Simulation summary

formula	symmetry	case	theory	volume per atom [Å3/atom]
tetragonal indium aluminum phosphide (InAlP2)	P-4m2	under uniaxial strain of +1.6% in the [001] direction	PET-OMat-S+D3(BJ) (machine-learned potential)	22.8